A neutral sulfur vacancy (site 5 of 5) in Sn2W2S7Se (Cm, No. 8) (36-site supercell, all Δμ = 0 relative to the elemental phases) was studied in DFT-r2SCAN, where its energy of formation equals 1.43 eV.
Within DFT-PBEsol, a neutral phosphorus vacancy in V5B2P (I4/mcm, No. 140) (32-site supercell, all Δμ = 0 relative to the elemental phases) is found to have an energy of formation of 6.26 eV.
Within PET-OMat-S+D3(BJ) (machine-learned potential), a neutral Li-on-Br antisite in Li2PdBr6 (P-31m) (27-atom cell, from the pure elements) is found to have an energy of formation of -1.15 eV.
Within r2SCAN+rVV10, a neutral lithium vacancy in tavorite-type CoLiSO4F (32-site supercell, all Δμ = 0 relative to the elemental phases) (remark: doubtful: it includes the strain energy of another functional's geometry) is found to have an energy of formation of 4.13 eV.
A neutral germanium vacancy in In2CdGeN4 (I-42m, No. 121) (32-site supercell, all Δμ = 0 relative to the elemental phases) was studied in DFT-PBEsol, where its energy of formation equals 9.39 eV.
Within DFT-HSE06, a neutral bromine vacancy in oxide argyrodite Li6PO5Br (52-site supercell, all Δμ = 0 relative to the elemental phases) (remark: doubtful: it includes the strain energy of another functional's geometry) is found to have an energy of formation of 4.37 eV.
Within r2SCAN+D3(BJ), a neutral Rb vacancy in Rb2TcF6 (P-3m1) (27-atom cell, from the pure elements) is found to have an energy of formation of 4.09 eV.
Within DFT-PBEsol, a neutral Mg interstitial in MgSc2RuC (P4/mmm) (30-atom cell, from the pure elements) is found to have an energy of formation of 5.82 eV.
Within SOGGA, a neutral argon interstitial in La3Te4 (I-43d, No. 220) (28-atom host supercell, Te-rich regime) (remark: doubtful: it includes the strain energy of another functional's geometry) is found to have an energy of formation of 3.37 eV.
A neutral selenium vacancy (site 2 of 3) in ordered GaSe0.75S0.25 (C2/m, No. 12) (32-site supercell, all Δμ = 0 relative to the elemental phases) was studied in DFT (LDA) (remark: doubtful: it includes the strain energy of another functional's geometry), where its energy of formation equals 3.00 eV.
A neutral copper-on-selenium antisite (next to 1 Cu and 3 Ti) in InTi4CuSe8 (I-4m2, No. 119) (28-site supercell, all Δμ = 0 relative to the elemental phases) was studied in WC (remark: doubtful: it includes the strain energy of another functional's geometry), where its energy of formation equals 4.21 eV.
A neutral In vacancy in Rh2ZnIn2 (P4/mbm) (30-atom cell, from the pure elements) was studied in mBEEF (remark: doubtful: it includes the strain energy of another functional's geometry), where its energy of formation equals 1.83 eV.
Within r2SCAN+D3(BJ)-ATM, a neutral phosphorus-on-copper antisite in Cu3Na2FrP2 (R-3m, No. 166) (32-site supercell, all Δμ = 0 relative to the elemental phases) is found to have an energy of formation of 1.50 eV.
A neutral platinum-on-nickel antisite in NiPdPtMo (P4mm, No. 99) (32-site supercell, all Δμ = 0 relative to the elemental phases) was studied in DFT-HSE06 (remark: doubtful: it includes the strain energy of another functional's geometry), where its energy of formation equals -0.65 eV.
A neutral aluminum interstitial in Al3Ni2IrY3 (P31m, No. 157) (27-site supercell, all Δμ = 0 relative to the elemental phases) was studied in vdW-DF2 (remark: doubtful: it includes the strain energy of another functional's geometry), where its energy of formation equals 1.91 eV.
Within DFT-r2SCAN, a neutral cadmium vacancy in Cm3CdO4 (R-3m, No. 166) (32-site supercell, all Δμ = 0 relative to the elemental phases) (remark: doubtful: it includes the strain energy of another functional's geometry) is found to have an energy of formation of -3.16 eV.